Computed values

compound	symmetry	theory	result
Zn₄AsPI₂	I4̄, #82	r2SCAN+rVV10	formation enthalpy -0.40 eV per atom
Tl2Ti3O7	P21/m	DFT (r2SCAN)	volume 14.6 Å³ per atom
K₆GeBr₈	R3̄, #148	r2SCAN+rVV10	energy separation ΔE to the next valence band 0.49 eV
1T-SiTe₂	P3̄m1, #164	r2SCAN+rVV10	ε1 at 633 nm 13; Im(ε) at 633 nm 10
Sc3IrIn3Sn2	P-62m	DFT (r2SCAN)	worst-axis resistivity scaling figure of merit ρ0 × λ 35.8 ×10⁻¹⁶ Ω m²
Zn2FeWO6	P21/c	r2SCAN+U	net spin moment 0.00 μB per atom
Tl₃Mg₂MnCl₉	P3̄m1, #164	r2SCAN+U+rVV10	energy separation to the next valence band of the same spin 0.07 eV
Tl₃Cr₂O₈	R3̄m, #166	r2SCAN+rVV10	in-plane (ab) electron effective mass 5.7 m_e; effective electron mass in the c direction 18 m_e